First-principles data

Task: estimate the ωB97X-D3(BJ) result for the reactant complex of the gas-phase ligand exchange VOCl3 + Al(N(CH3)2)3 → VO(N(CH3)2)Cl2 + Al(N(CH3)2)2Cl (calculated as a singlet).
Answer: Al–Cl distance (bond formed in the reaction) 3.47 Å and aluminum-chlorine bond order from Mayer analysis for the bond that the reaction forms 0.00

Task: estimate the ωB97X-D3(BJ) result for the reactant complex of the gas-phase ligand exchange SnHCl + AlH3 → SnH2 + AlH2Cl (singlet).
Answer: Al–Cl distance (bond formed in the reaction) 3.73 Å and aluminum-chlorine bond order from Mayer analysis for the bond that the reaction forms 0.03

Task: estimate the ωB97X-D3(BJ) result for the reactant complex of the gas-phase ligand exchange WO2Cl2 + Al(N(CH3)2)3 → WO2(N(CH3)2)Cl + Al(N(CH3)2)2Cl (singlet).
Answer: Al–Cl distance (bond formed in the reaction) 4.64 Å and aluminum-chlorine bond order from Mayer analysis for the bond that the reaction forms 0.00

Q: What does ωB97X-D3(BJ) give for the post-reaction complex for the gas-phase ligand metathesis Ti(CH3)3Cl + Al(CH3)3 → Ti(CH3)4 + Al(CH3)2Cl (calculated as a singlet)?
A: The Al–Cl distance (bond formed in the reaction) is 2.30 Å and the aluminum-chlorine bond order from Mayer analysis for the bond that the reaction forms is 0.55.

Task: estimate the ωB97X-D3(BJ) result for a ligand-exchange intermediate for VOCl3(g) + AlI3(g) → VOCl2I(g) + AlClI2(g) (singlet state, old and new bonds both present).
Answer: Al–Cl distance (bond formed in the reaction) 2.23 Å and aluminum-chlorine bond order from Mayer analysis for the bond that the reaction forms 0.75

Task: estimate the ωB97X-D3(BJ) result for the transition state of the gas-phase ligand exchange SiCl2(CH3)2 + Al(CH3)3 → SiCl(CH3)3 + Al(CH3)2Cl (singlet path).
Answer: forming Al–Cl bond length 2.23 Å and forming-bond Al-Cl Mayer BO 0.70